r2SCAN gives CuPd$_{12}$B$_{4}$ in Im-3 a volume-specific absorption cross-section σ$_{abs}$/V of a small sphere in H₂O (400–700 nm) of 19 μm²/μm³ and a volume-specific absorption cross-section σ$_{abs}$/V of a small sphere in H₂O (700–1350 nm) of 6.1 μm²/μm³.

r2SCAN gives Ga$_{4}$In$_{3}$Zn$_{2}$ in P-1 a volume-specific absorption cross-section σ$_{abs}$/V of a small sphere in H₂O (400–700 nm) of 5.6 μm²/μm³ and a volume-specific absorption cross-section σ$_{abs}$/V of a small sphere in H₂O (700–1350 nm) of 2.3 μm²/μm³.

r2SCAN predicts that SnAlV$_{6}$ in Pm-3 has a volume-specific absorption cross-section σ$_{abs}$/V of a small sphere in H₂O (400–700 nm) of 11 μm²/μm³ and a volume-specific absorption cross-section σ$_{abs}$/V of a small sphere in H₂O (700–1350 nm) of 4.1 μm²/μm³.

r2SCAN predicts that Ga$_{4}$Rh$_{4}$Ca$_{3}$ in I-43m has a volume-specific absorption cross-section σ$_{abs}$/V of a small sphere in H₂O (400–700 nm) of 24 μm²/μm³ and a volume-specific absorption cross-section σ$_{abs}$/V of a small sphere in H₂O (700–1350 nm) of 6.0 μm²/μm³.

r2SCAN predicts that Al$_{7}$Au$_{3}$Sc in R-3c has a volume-specific absorption cross-section σ$_{abs}$/V of a small sphere in H₂O (400–700 nm) of 9.8 μm²/μm³ and a volume-specific absorption cross-section σ$_{abs}$/V of a small sphere in H₂O (700–1350 nm) of 3.6 μm²/μm³.

r2SCAN predicts that AuPd$_{3}$Y$_{2}$Si$_{4}$ in P-4m2 has a volume-specific absorption cross-section σ$_{abs}$/V of a small sphere in H₂O (400–700 nm) of 22 μm²/μm³ and a volume-specific absorption cross-section σ$_{abs}$/V of a small sphere in H₂O (700–1350 nm) of 6.4 μm²/μm³.

r2SCAN predicts that In$_{2}$NiCa$_{2}$ in C2/m has a volume-specific absorption cross-section σ$_{abs}$/V of a small sphere in H₂O (400–700 nm) of 26 μm²/μm³ and a volume-specific absorption cross-section σ$_{abs}$/V of a small sphere in H₂O (700–1350 nm) of 5.6 μm²/μm³.

r2SCAN predicts that Ga$_{3}$ZrSc in Cmcm has a volume-specific absorption cross-section σ$_{abs}$/V of a small sphere in H₂O (400–700 nm) of 13 μm²/μm³ and a volume-specific absorption cross-section σ$_{abs}$/V of a small sphere in H₂O (700–1350 nm) of 5.6 μm²/μm³.

r2SCAN predicts that SnSc$_{6}$As$_{2}$Te$_{3}$ in C2/m has a volume-specific absorption cross-section σ$_{abs}$/V of a small sphere in H₂O (400–700 nm) of 14 μm²/μm³ and a volume-specific absorption cross-section σ$_{abs}$/V of a small sphere in H₂O (700–1350 nm) of 7.2 μm²/μm³.

r2SCAN predicts that NbFe2Ru in F-43m has a volume-specific absorption cross-section σ$_{abs}$/V of a small sphere in H₂O (400–700 nm) of 9.8 μm²/μm³ and a volume-specific absorption cross-section σ$_{abs}$/V of a small sphere in H₂O (700–1350 nm) of 3.5 μm²/μm³.

r2SCAN predicts that Sc2CuN in Cmcm has a volume-specific absorption cross-section σ$_{abs}$/V of a small sphere in H₂O (400–700 nm) of 19 μm²/μm³ and a volume-specific absorption cross-section σ$_{abs}$/V of a small sphere in H₂O (700–1350 nm) of 6.4 μm²/μm³.

r2SCAN predicts that AgCu$_{3}$ in R-3m has a volume-specific absorption cross-section σ$_{abs}$/V of a small sphere in H₂O (400–700 nm) of 31 μm²/μm³ and a volume-specific absorption cross-section σ$_{abs}$/V of a small sphere in H₂O (700–1350 nm) of 1.0 μm²/μm³.

r2SCAN predicts that Zn$_{2}$Pd$_{4}$Zr$_{3}$ in C2/m has a volume-specific absorption cross-section σ$_{abs}$/V of a small sphere in H₂O (400–700 nm) of 18 μm²/μm³ and a volume-specific absorption cross-section σ$_{abs}$/V of a small sphere in H₂O (700–1350 nm) of 5.9 μm²/μm³.

r2SCAN predicts that Mo$_{4}$Ti in R-3m has a volume-specific absorption cross-section σ$_{abs}$/V of a small sphere in H₂O (400–700 nm) of 9.7 μm²/μm³ and a volume-specific absorption cross-section σ$_{abs}$/V of a small sphere in H₂O (700–1350 nm) of 3.2 μm²/μm³.

r2SCAN predicts that Sn$_{3}$GaPt$_{4}$Ca$_{2}$ in P-4m2 has a volume-specific absorption cross-section σ$_{abs}$/V of a small sphere in H₂O (400–700 nm) of 30 μm²/μm³ and a volume-specific absorption cross-section σ$_{abs}$/V of a small sphere in H₂O (700–1350 nm) of 5.0 μm²/μm³.

r2SCAN gives MgRuGa in Amm2 a volume-specific absorption cross-section σ$_{abs}$/V of a small sphere in H₂O (400–700 nm) of 18 μm²/μm³ and a volume-specific absorption cross-section σ$_{abs}$/V of a small sphere in H₂O (700–1350 nm) of 6.4 μm²/μm³.

r2SCAN gives Heusler Ga$_{2}$IrLi a volume-specific absorption cross-section σ$_{abs}$/V of a small sphere in H₂O (400–700 nm) of 26 μm²/μm³ and a volume-specific absorption cross-section σ$_{abs}$/V of a small sphere in H₂O (700–1350 nm) of 3.2 μm²/μm³.

r2SCAN gives AgCu2SiSe4 in I-42m a volume-specific absorption cross-section σ$_{abs}$/V of a small sphere in H₂O (400–700 nm) of 3.2 μm²/μm³ and a volume-specific absorption cross-section σ$_{abs}$/V of a small sphere in H₂O (700–1350 nm) of 16 μm²/μm³.

r2SCAN gives SnAg$_{2}$Sr$_{2}$ in P4/mbm a volume-specific absorption cross-section σ$_{abs}$/V of a small sphere in H₂O (400–700 nm) of 27 μm²/μm³ and a volume-specific absorption cross-section σ$_{abs}$/V of a small sphere in H₂O (700–1350 nm) of 7.6 μm²/μm³.

r2SCAN gives InNbNi$_{2}$ in Fm-3m a volume-specific absorption cross-section σ$_{abs}$/V of a small sphere in H₂O (400–700 nm) of 8.1 μm²/μm³ and a volume-specific absorption cross-section σ$_{abs}$/V of a small sphere in H₂O (700–1350 nm) of 5.3 μm²/μm³.

r2SCAN gives InVTiC in P-6m2 a volume-specific absorption cross-section σ$_{abs}$/V of a small sphere in H₂O (400–700 nm) of 13 μm²/μm³ and a volume-specific absorption cross-section σ$_{abs}$/V of a small sphere in H₂O (700–1350 nm) of 4.5 μm²/μm³.

r2SCAN predicts that NiRu4Ir5 in P4/mmm has a volume-specific absorption cross-section σ$_{abs}$/V of a small sphere in H₂O (400–700 nm) of 6.7 μm²/μm³ and a volume-specific absorption cross-section σ$_{abs}$/V of a small sphere in H₂O (700–1350 nm) of 1.9 μm²/μm³.

r2SCAN predicts that Ga$_{6}$CrAm$_{2}$ in Fm-3m has a volume-specific absorption cross-section σ$_{abs}$/V of a small sphere in H₂O (400–700 nm) of 14 μm²/μm³ and a volume-specific absorption cross-section σ$_{abs}$/V of a small sphere in H₂O (700–1350 nm) of 4.3 μm²/μm³.

r²SCAN+rVV10 predicts that La2SeCl2 in R-3m has a volume-specific absorption cross-section σ$_{abs}$/V of a small sphere in H₂O (400–700 nm) of 31 μm²/μm³ and a volume-specific absorption cross-section σ$_{abs}$/V of a small sphere in H₂O (700–1350 nm) of 21 μm²/μm³.